ωB97M-V//ωB97X-D3(BJ) run on gaseous FeI2(CO)3, name: tricarbonyldiiodoiron (remark: not checked against measurements; a ground state's spin is unsure; spin-contaminated; lacks the spin-orbit correction) finished: adiabatic ionization energy (the cation is rearranged) = 8.64 eV
HSE06 ΔSCF on r2SCAN geometries run on corundum (Al2O3), Co interstitial (Co_{i}), charge +3, atom: Al with 6 O at 1.81 to 1.97 Å and 1 Co at 2.26 Å, 2.3 Å from the defect (remark: such values missed their lab check, which had only other elements) finished: core-level Al 2p binding-energy shift (relative to the perfect crystal) = 1.37 eV
harmonic transition-state theory on RPBE//rev-vdW-DF2 run on reaction CH2NC(CH3)NC* + O* → CHNC(CH3)NC* + OH* on the Ir(111) surface finished: log10 of the forward rate constant in s⁻¹ (200 °C, per site at unit coverages) = 3.0, log10 of the forward rate constant in s⁻¹ (300 °C, per site at unit coverages) = 4.7, log10 of the forward rate constant in s⁻¹ (400 °C, per site at unit coverages) = 6.0, log10 of the backward rate constant in s⁻¹ (300 °C, per site at unit coverages) = 5.1
HSE06 on r2SCAN+rVV10 geometries run on ZB ZnO containing 75% magnesium (cation basis), stress-free, Mg36Zn12O48 SQS supercell, one configuration (remark: this method missed its lab check) finished: calculated band gap (counting any defect levels) = 4.27 eV
HSE06 on r2SCAN geometries run on amorphous indium zinc oxide with an atomic In:Zn ratio of 1:3, H atom (of a hydroxyl; nearest O at 0.977 and 1.91 Å; its O has Zn at 2.00 Å (which has 4 O), Zn at 2.17 Å (4 O), In at 2.33 Å (4 O)) at interstitial H (charge -1; as a hydroxyl; nearest metals Zn at 2.4 Å, Zn at 2.5 Å, Zn at 2.6 Å, Zn at 2.6 Å and Zn at 2.7 Å) (remark: such values missed their lab check, which had only other elements; a learned potential made the glass; it may ionize in a larger cell; metals trap two of the electrons, and in HSE06 such forms are almost never as stable as charge +1) finished: quadrupole coupling C_Q of ²H = 0.260 MHz, field-gradient asymmetry η = 0.02
PBEsol ΔSCF on r2SCAN geometries run on ZrHfO4 in Pc, vacancy–W defect pair (V_{Hf}–W_{Hf}), polar orthorhombic phase, Hf and Zr in alternate (001) planes, charge -2, atom: O with 2 Zr at 2.06 to 2.09 Å and 1 Hf at 2.12 Å, 2.3 Å from the defect (remark: such values missed their lab check) finished: core-level O 1s binding-energy shift (relative to the same site in the perfect crystal) = -1.03 eV, core-level O 1s binding-energy shift (relative to the mean over O's sites in the perfect crystal) = -0.81 eV
GGA-PBEsol run on diamond cubic Si in Fd-3m, F substitutional (F_{Si}), charge state +1, F relaxed off-center (remark: from a small supercell, whose images affect the defect strongly; rough, as an atom is too loosely held to be harmonic) finished: stretching force constant between F and Si (the nearest Si among the neighbors of F and of its starting site) = 16.2 eV/Å², stretching force constant between F and Si (the 2nd to 4th nearest Si among the neighbors of F and of its starting site) = 0.0 eV/Å²
rev-vdW-DF2 with spin-orbit coupling run on 3-layer stack of InSe in AbbA BccB CbbC stacking, site order: bottom to top, uppercase = anion (remark: not checked against measurements) finished: valence band maximum relative to the vacuum above (at 0.15 of the way from Γ to K) = -5.691 eV, share of the valence band maximum on layer 1 from the bottom = 28 %, share of the valence band maximum on layer 2 from the bottom = 46 %, share of the valence band maximum on layer 3 from the bottom = 26 %, conduction band minimum relative to the vacuum above (at Γ) = -4.977 eV, share of the conduction band minimum on layer 1 from the bottom = 31 %
ωB97X-D3(BJ) run on gaseous Cu(NH2)2⁻, singlet, anion of: diamidocopper finished: Hirshfeld charge on the Cu atom = 0.08 e, Hirshfeld charge on each amido ligand = -0.54 e
vdW-DF2 run on Si(OEt)4 adsorbed on TiN(111), with a full layer of NH in the places of the next N, coverage 0.68 per nm², intact (remark: not checked against measurements; an idealized termination) finished: adsorption energy (negative if bound) = -0.78 eV
transition-state theory on r2SCAN+rVV10 run on bare W(110), reaction HfCp(NMe2)3 → C11H22HfN3* + H* (by C-H scission; HfCp(NMe2)3 = (cyclopentadienyl)tris(dimethylamido)hafnium) at a full inhibitor layer of trimethoxy(phenyl)silane (bound by SiPh(OMe)3 → SiC9H13O3* + ½ H2; 1.3 per nm²), 1.48 nm² cell, gas at 10 Pa (remark: not checked against measurements; assumes that the H is carried off; other bonds change too; with estimated vibrations) finished: log10 of the net rate per site in s⁻¹, ignoring competing reactions (150 °C) = -1.8, log10 of the net rate per site in s⁻¹, ignoring competing reactions (250 °C) = -2.8, log10 of the net rate per site in s⁻¹, ignoring competing reactions (350 °C) = -3.5
r2SCAN+rVV10 run on Ti(NMe2)4 adsorbed on AlN(0001), with NH2 on three in four of the top Al atoms and NH3 on the rest, molecularly adsorbed at 1.00 per nm² (remark: not checked against measurements; the slab has an unscreened polarization field) finished: adsorption energy (negative if bound) = -0.73 eV
HSE run on an O vacancy in amorphous In-Zn oxide (In:Zn = 1:2), 156-atom sample no. 7, Fermi level at the conduction band minimum, against ½O2 (remark: a learned potential made the glass; not checked against measurements; corrected for the glass's own relaxation) finished: formation energy at the most stable site (charge +2) = 1.38 eV, formation energy at the most stable site (charge 0) = 2.70 eV
r²SCAN run on Ru in P6_3/mmc, cleavage along a (0001) plane decorated with B interstitials, B areal density 3.95 nm⁻², i.e. 1 per 4 in-plane primitive cells, uncharged cell, interlayer spacing 2.13 Å at the cut finished: rigid separation energy (at a rigid opening of 0.25 Å) = 0.426 J/m², rigid separation energy (at a rigid opening of 0.45 Å) = 1.098 J/m², rigid separation energy (at a rigid opening of 0.59 Å) = 1.622 J/m², rigid separation energy (at a rigid opening of 0.65 Å) = 1.850 J/m², rigid separation energy (at a rigid opening of 0.9 Å) = 2.752 J/m², rigid separation energy (at a rigid opening of 1.4 Å) = 4.131 J/m²
r²SCAN run on low-density amorphous structure of InGaZnO4 at 5.24 grams per cubic centimetre, Zn atom (bonded to 4 O; 3.82 Å from the defect) at interstitial H (charge +1; as a hydroxyl; nearest metals Zn at 2.6 Å, Zn at 2.6 Å, In at 2.8 Å, In at 2.9 Å and Ga at 3.2 Å) (remark: not checked against measurements; a learned potential made the glass; without the cell's charged background, about 0.2 eV higher per unit of positive charge; with the core hole its sign may differ) finished: initial-state Zn 1s binding-energy shift (relative to its element's mean in the defect-free film) = -0.05 eV, initial-state Zn 1s binding-energy shift (relative to the same atom without the defect) = -0.06 eV
rev-vdW-DF2//r2SCAN+rVV10 run on Si2Cl6 on α-cristobalite SiO2(101) with 2.4 trimethylsiloxy and 2.4 OH groups per nm², molecularly adsorbed at 0.61 per nm² (remark: not checked against measurements; distant slab atoms move, so it may depend on the cell's size; one of several forms of this termination) finished: adsorption energy (negative if bound) = -0.45 eV
ωB97M(2)//PBE0-D3(BJ) run on the gas-phase reaction Ti(SiH3)(NMe2)3 → Ti(NMe2)3 + SiH3 (remark: not checked against measurements) finished: bond dissociation enthalpy at 298 K = 255.3 kJ/mol
LDA run on polar o-HfO2 with 6.25% of the cations replaced by La and 1.56% of the O sites left vacant as compensation, biaxially strained (-1%) (001) film, one Hf30La2O63 special quasi-random supercell, monodomain state, direction 1 the long axis and direction 3 the polar axis, with P measured from fluorite (remark: not checked against measurements) finished: elastic constant C11 = 418 GPa, elastic constant C22 = 382 GPa, elastic constant C33 = 394 GPa, elastic constant C23 = 142 GPa, elastic constant C13 = 142 GPa, elastic constant C12 = 177 GPa
ωB97X-D3(BJ) run on gaseous IrCp(CO)(NMe3), name: carbonyl(cyclopentadienyl)(trimethylamine)iridium finished: Hirshfeld charge on the Ir atom = 0.00 e, Hirshfeld charge on the cyclopentadienyl ligand = -0.09 e, Hirshfeld charge on the carbonyl ligand = -0.17 e, Hirshfeld charge on the trimethylamine ligand = 0.25 e
rev-vdW-DF2 run on CH2CH adsorbed on Al-terminated Al3Ta(110) (remark: this method missed its lab check) finished: formation energy (against CH4(g) and H2(g)) = 2.21 eV
harmonic transition-state theory on rev-vdW-DF2 run on Cu(P(CH3)3)* → Cu* + P(CH3)3* over the Al-terminated θ-CuAl2 (001) surface (remark: this method missed its lab check on barriers; the surface itself rearranges) finished: log10 of the backward rate constant in s⁻¹ (300 °C, per site at unit coverages) = 10.4
r2SCAN+rVV10 run on monolayer HfSe2 on monolayer ZrSe2 (parallel, AbC AbC stacking), stacking sequence read from the bottom up, capital letters denote anions, lattice-matched by strain (remark: not checked against measurements) finished: interlayer spacing between the facing atomic planes = 3.096 Å, electrostatic potential step (vacuum above minus below) = 38.2 mV, interlayer shear mode of rigid layers = 15.8 cm-1, interlayer breathing mode of rigid layers = 29.6 cm-1, electron transfer from the lower layer to the upper = -0.98 ×10¹² cm⁻²
r2SCAN+rVV10//rev-vdW-DF2 run on dissociation of adsorbed SiO into O* and Si* on Mo(110) at an O precoverage of 10.7 nm⁻², supercell area of 1.12 nm² (remark: not checked against measurements; the layer has a lower arrangement that the search missed) finished: reaction energy (each species adsorbed separately) = -0.41 eV
B2GP-PLYP-D3(BJ)//ωB97X-D3(BJ) run on the gas-phase dissociation CoCl2(NH2) → CoCl(NH2) + Cl (remark: not checked against measurements; an electronic state is unsure) finished: bond dissociation energy at 0 K = 1.85 eV